DFT results

one Hf atom on free-standing monolayer InSe with one Se vacancy in the upper face, at the transition state for passing through | r2SCAN+rVV10 (remark: the highest hop lies on one face, not in the crossing) | z (mid-plane of the sheet = 0): 3.15 Å | Bader effective charge of Hf, positive for electron loss: 1.36 e | shortest hafnium–selenium distance: 2.47 Å | shortest hafnium–indium distance: 2.83 Å | energy required to deform the sheet: 2.68 eV
single K atom on suspended single-layer 1H-WS₂ with one V_S in the top face, adsorbed from above | r2SCAN+rVV10 (remark: this method missed its lab check) | z (mid-plane of the sheet = 0): 3.27 Å
one He atom on free-standing monolayer h-BN with a single N vacancy, the relaxed defect's two sides differ, and one is called the upper, at the transition state for passing through | r2SCAN+rVV10 | height above the sheet's mid-plane: -0.20 Å | distance to the defect center projected onto the sheet plane: 0.76 Å | Bader net charge Q_He: -0.10 e | minimum He(guest)–B(sheet) distance: 1.32 Å | aperture widening (avg. in-plane shift of nearest atoms away from guest): 0.38 Å | largest sheet-atom displacement: 0.92 Å
single Ni atom on freestanding GaS monolayer with one S vacancy in the top S layer, transition-state structure for through-plane migration across the sheet | r2SCAN+rVV10 | z (mid-plane of the sheet = 0): -1.01 Å | Bader effective charge of Ni, positive for electron loss: 0.07 e | μ_Ni (Hirshfeld): 0.00 μB | N↑ − N↓: 0 μB | shortest nickel–gallium distance: 2.21 Å | shortest nickel–sulfur distance: 2.35 Å
single Bi atom on suspended single-layer 1H-WS₂ with one V_S in the top face, as adsorbed, bottom-side approach | r2SCAN+rVV10 (remark: this method missed its lab check) | z (mid-plane of the sheet = 0): -4.71 Å
isolated In atom on defective free-standing ML 1T-PtSe₂ (one V_Se, upper Se sublayer), as adsorbed, bottom-side approach | r2SCAN+rVV10 (remark: this method missed its lab check) | z (mid-plane of the sheet = 0): -3.20 Å
isolated Pd atom on defective free-standing ML 1T-HfS₂ (one V_S, upper S sublayer), adsorbed from above | r2SCAN+rVV10 (remark: this method missed its lab check) | z (mid-plane of the sheet = 0): 1.59 Å
one Al atom on free-standing monolayer 1H-MoSe2 with one Se vacancy in the upper face, where it lands from below | r2SCAN+rVV10 (remark: this method missed its lab check) | z (mid-plane of the sheet = 0): -3.42 Å
single Ta atom on free-standing monolayer 1H-MoS₂ with one S of the top layer substituted by O, adsorbed from above | r2SCAN+rVV10 (remark: this method missed its lab check) | z (mid-plane of the sheet = 0): 2.11 Å
one Cr atom on free-standing monolayer 1H-WS2 with one S vacancy in the upper face, where it lands from below | r2SCAN+rVV10 (remark: this method missed its lab check) | z (mid-plane of the sheet = 0): -3.05 Å
single Co atom on suspended single-layer 1H-WSe₂ with one V_Se in the top face, adsorbed from above | r2SCAN+rVV10 (remark: this method missed its lab check) | z (mid-plane of the sheet = 0): 1.68 Å
isolated Fe atom on defective free-standing ML 1T-PtS₂ (one V_S, upper S sublayer), adsorbed from above | r2SCAN+rVV10 (remark: this method missed its lab check) | z (mid-plane of the sheet = 0): 1.25 Å